Crystal & Case & Theory & Remark & Thermochemical threshold at 0 K [eV] \\
\hline
electron-impact dissociative attachment of WFCl gas forming WCl and F⁻ & - & PBE0-D3(BJ)//ωB97X-D3(BJ) & not checked against measurements; includes a large, rough spin-orbit shift; a ground state's spin is unsure & 2.42 \\
gas-phase dissociative electron attachment e⁻ + WO2Et2 → WO2Et⁻ (rearranged) + C2H5 & - & PBE0-D3(BJ)//ωB97X-D3(BJ) & not checked against measurements & 0.21 \\
OH⁺ + BCl2 + 2e⁻ fragmentation channel of gas-phase BCl2(OH) under electron impact & - & B2GP-PLYP-D3(BJ)//ωB97X-D3(BJ) & not checked against measurements & 19.17 \\
the gas-phase dissociative ionization e⁻ + SiH3(NSi2H6) → SiH2(NSi2H6) + H⁺ + 2 e⁻ & - & CCSD(T)//ωB97X-D3(BJ) & not checked against measurements & 17.48 \\
the gas-phase ion-pair formation e⁻ + IrOBr2 → IrBr2⁺ + O⁻ + e⁻ & - & CCSD(T)//ωB97X-D3(BJ) & not checked against measurements; some of this molecule's thresholds have a large triples correction; a ground state's spin is unsure & 12.63 \\
the gas-phase dissociative electron attachment e⁻ + WCl5(PMe3) → WCl4(PMe3) + Cl⁻ & - & r2SCAN-D4//ωB97X-D3(BJ) & not checked against measurements & -0.71 \\
gas-phase dissociative ionization e⁻ + TaCl4(acac) → TaCl4⁺ + acac + 2 e⁻ & acac: acetylacetonato & r2SCAN-D4//ωB97X-D3(BJ) & not checked against measurements & 11.42 \\
electron-impact dissociative attachment of TeOF4 gas forming TeOF3 and F⁻ & - & PBE0-D3(BJ)//ωB97X-D3(BJ) & not checked against measurements & -0.27 \\
H⁻ + WH3⁺ (rearranged) ion-pair channel of gas-phase WH4 under electron impact & - & r2SCAN-D4//ωB97X-D3(BJ) & not checked against measurements; a ground state's spin is unsure & 10.95 \\
gas-phase dissociative ionization e⁻ + SnCl4(SMe2) → SnCl3(SMe2) + Cl⁺ + 2 e⁻ & - & ωB97M-V//ωB97X-D3(BJ) & not checked against measurements & 16.41 \\
the gas-phase dissociative electron attachment e⁻ + Hf(CF3)(OMe)3 → Hf(CF3)(OMe)2 + OCH3⁻ & - & PBE0-D3(BJ)//ωB97X-D3(BJ) & not checked against measurements & 3.87 \\
the gas-phase ion-pair formation e⁻ + BCl3(OMe2) → BCl2(OMe2)⁺ + Cl⁻ + e⁻ & - & ωB97M-V//ωB97X-D3(BJ) & not checked against measurements & 6.54 \\
gas-phase ion-pair formation e⁻ + Ga(EtCp)Me2 → GaMe2⁺ + EtCp⁻ + e⁻ & - & ωB97M-V//ωB97X-D3(BJ) & not checked against measurements & 7.10 \\
CFClBr⁺ formation from gas-phase CFClBrI (e⁻ + CFClBrI → CFClBr⁺ + I + 2e⁻) & - & PBE0-D3(BJ)//ωB97X-D3(BJ) & - & 9.90 \\
reaction TaO(NH2)2(g) + e⁻ → TaO(NH2)(g) + NH2⁻(g) & - & r2SCAN-D4//ωB97X-D3(BJ) & not checked against measurements & 4.11 \\
gas-phase dissociative electron attachment e⁻ + TiCp(OMe)2 → Ti(OMe)2⁻ + Cp & - & ωB97M-V//ωB97X-D3(BJ) & not checked against measurements & 3.44 \\
gas-phase dissociative electron attachment e⁻ + Ta(NtBu)(NEt2) → Ta(NtBu)⁻ + NEt2 & - & r2SCAN-D4//ωB97X-D3(BJ) & not checked against measurements & 3.12 \\
the gas-phase dissociative electron attachment e⁻ + SiMe3(dmae) → SiMe3 + dmae⁻ & dmae: 2-dimethylaminoethoxo & B2GP-PLYP-D3(BJ)//ωB97X-D3(BJ) & not checked against measurements & 3.27 \\
electron-impact dissociative attachment of H2S gas forming SH and H⁻ & - & r2SCAN-D4//ωB97X-D3(BJ) & not checked against measurements & 3.09 \\
WBr⁺ formation from gas-phase WClBr (e⁻ + WClBr → WBr⁺ + Cl + 2e⁻) & - & PBE0-D3(BJ)//ωB97X-D3(BJ) & not checked against measurements; a ground state's spin is unsure & 12.33 \\
gas-phase dissociative ionization e⁻ + HfI(NMe2)2 → HfI(NMe2)⁺ + NMe2 + 2 e⁻ & - & r2SCAN-D4//ωB97X-D3(BJ) & not checked against measurements & 10.30 \\
process CrI3(g) + e⁻ → CrI2(g) + I⁺(g) + 2e⁻ & - & ωB97M-V//ωB97X-D3(BJ) & not checked against measurements; includes a large, rough spin-orbit shift & 11.60 \\
electron-impact dissociative attachment of SnF2(OH) gas forming SnF(OH) and F⁻ & - & B2GP-PLYP-D3(BJ)//ωB97X-D3(BJ) & not checked against measurements & -0.76 \\
gas-phase dissociative electron attachment e⁻ + Hf(CH2tBu)Cl3 → HfCl3 + CH2tBu⁻ & - & B2GP-PLYP-D3(BJ)//ωB97X-D3(BJ) & not checked against measurements & 3.28 \\
gas-phase ion-pair formation e⁻ + BF3(thf) → BF2(thf)⁺ + F⁻ + e⁻ & thf: tetrahydrofuran & B2GP-PLYP-D3(BJ)//ωB97X-D3(BJ) & not checked against measurements & 8.57 \\
electron-induced heterolytic cleavage of gas-phase Mn(OH) into the Mn cation and the OH anion & - & CCSD(T)//ωB97X-D3(BJ) & not checked against measurements & 8.97 \\
gas-phase dissociative ionization e⁻ + AlH(OEt) → Al(OEt)⁺ + H + 2 e⁻ & - & PBE0-D3(BJ)//ωB97X-D3(BJ) & not checked against measurements & 10.04 \\
the gas-phase dissociative ionization e⁻ + Co(CO)2(NO)(OH2) → Co(CO)2(NO) + H2O⁺ + 2 e⁻ & - & PBE0-D3(BJ)//ωB97X-D3(BJ) & not checked against measurements & 12.93 \\
process SiHClBrI(g) + e⁻ → SiClBrI(g) + H⁺(g) + 2e⁻ & - & ωB97M-V//ωB97X-D3(BJ) & not checked against measurements & 17.18 \\
the gas-phase dissociative electron attachment e⁻ + ZrCl(OMe)2 → ZrCl(OMe)⁻ + OCH3 & - & PBE0-D3(BJ)//ωB97X-D3(BJ) & not checked against measurements & 4.14 \\
the gas-phase ion-pair formation e⁻ + TiCp(OH) → Ti(OH)⁺ + Cp⁻ + e⁻ & - & B2GP-PLYP-D3(BJ)//ωB97X-D3(BJ) & not checked against measurements & 9.26 \\
the gas-phase dissociative electron attachment e⁻ + MoCl3(PMe3)2 → MoCl2(PMe3)2⁻ + Cl & - & ωB97M-V//ωB97X-D3(BJ) & not checked against measurements; a ground state's spin is unsure & 3.01 \\